Calculated properties

Compound  Symmetry  Method  Room-temperature resistivity [μΩ-cm]
MgHf2C  No. 166  DFT (PBEsol)  25.4